hexagonal AlV4MgC2 (No. 187), Tl-on-Al substitution, sublattice concentration 1/4 by HSE06 hybrid DFT => substitution energy E_sub 1.5 eV
monoclinic Ga5In2P7 (No. 8), Cd-on-In substitution (site 2 of 2), sublattice concentration 1/4 by DFT-LDA (remark: doubtful: it includes the strain energy of another functional's geometry) => substitution energy E_sub 0.9 eV
rhombohedral Y2NO (No. 166), Cl-on-N substitution, sublattice concentration 1/7 by HSE06 hybrid DFT => substitution energy E_sub 3.1 eV
AlZr3C2 MAX phase (No. 194), Sr-on-Zr substitution (6-fold site), sublattice concentration 1/18 by r2SCAN meta-GGA => substitution energy E_sub 5.3 eV
trigonal PtNbS4 (No. 164), Sb-on-S substitution (next to 3 Nb), sublattice concentration 1/16 by MACE-MPA-0 (machine-learned potential) (remark: doubtful: it includes the strain energy of another functional's geometry) => substitution energy E_sub 1.4 eV
C11b Cr2Al (I4/mmm), Re substituting for Cr, 1 in 18 by r2SCAN meta-GGA => substitution energy E_sub -0.6 eV
monoclinic Al3Ag7 (No. 6), Au-on-Ag substitution (site 3 of 7), sublattice concentration 1/28 by r2SCAN+SOC (remark: doubtful: it includes the strain energy of another functional's geometry) => substitution energy E_sub -0.4 eV
tetragonal Ag2Pd9Nb (No. 123), Au-on-Pd substitution (site 1 of 4), sublattice concentration 1/18 by PET-MAD-S 1.6 (machine-learned potential) => substitution energy E_sub 0.5 eV
tetragonal GaInSc6 (No. 123), Nb-on-Sc substitution (next to 4 In and 8 Sc), sublattice concentration 1/24 by optB88-vdW (remark: doubtful: it includes the strain energy of another functional's geometry) => substitution energy E_sub 0.6 eV
orthorhombic Sn3GaRh4La2 (No. 21), As-on-Sn substitution (4-fold site), sublattice concentration 1/9 by r2SCAN+SOC (remark: doubtful: it includes the strain energy of another functional's geometry) => substitution energy E_sub -0.9 eV
tetragonal Al2Pd9V (No. 123), In-on-Pd substitution (site 1 of 4), sublattice concentration 1/36 by r2SCAN meta-GGA => substitution energy E_sub -1.0 eV
orthorhombic ZnHgCd2Te4 (No. 38), vanadium-on-Zn substitution, sublattice concentration 1/4 by DFT-LDA (remark: doubtful: it includes the strain energy of another functional's geometry) => substitution energy E_sub 1.6 eV
GaS (R-3m), Ge substituting for S, 1 in 14 by rVV10 => substitution energy E_sub 2.8 eV
tetragonal CuCaO2 (No. 123), Ta-on-Cu substitution, sublattice concentration 1/8 by MACE-MPA-0 (machine-learned potential) => substitution energy E_sub -3.7 eV
cubic W4NbZr (No. 216), Ta-on-Zr substitution, sublattice concentration 1/4 by r2SCAN meta-GGA => substitution energy E_sub 0.7 eV
Ti3Fe4P4 (Immm), Mn substituting for Ti (6-fold site), 1 in 9 by GAM (remark: doubtful: it includes the strain energy of another functional's geometry) => substitution energy E_sub 2.2 eV
Au7Zn (Fm-3m), Ag substituting for Zn, 1 in 4 by WC (remark: doubtful: it includes the strain energy of another functional's geometry) => substitution energy E_sub 0.4 eV
hexagonal InV4C2As (No. 187), Cr-on-vanadium substitution (site 2 of 2), sublattice concentration 1/16 by SOGGA => substitution energy E_sub 0.9 eV
L12 MnNi3 (Pm-3m), Ti substituting for Ni, 1 in 24 by PET-OMat-S (machine-learned potential) => substitution energy E_sub -0.5 eV
orthorhombic platinum silicide (No. 62), Al-on-Pt substitution, sublattice concentration 1/16 by r2SCAN+rVV10 (remark: doubtful) => substitution energy E_sub 2.1 eV
tetragonal GeSi3 (No. 115), As-on-Ge substitution (site 1 of 2), sublattice concentration 1/12 by DFT (PBEsol) => substitution energy E_sub 0.4 eV
hexagonal Ti3Al (trititanium aluminide) (No. 194), Ag-on-Al substitution, sublattice concentration 1/6 by PET-OMAD-S+D3(BJ) (machine-learned potential) => substitution energy E_sub 1.4 eV
hexagonal OsScGe (No. 189), As-on-Ge substitution (next to 6 Os and 3 Sc), sublattice concentration 1/9 by DFT-LDA (remark: doubtful: it includes the strain energy of another functional's geometry) => substitution energy E_sub 0.2 eV
trigonal CaSrSi4 (No. 164), Cd-on-Ca substitution, sublattice concentration 1/4 by HSE06 hybrid DFT (remark: doubtful: it includes the strain energy of another functional's geometry) => substitution energy E_sub 2.3 eV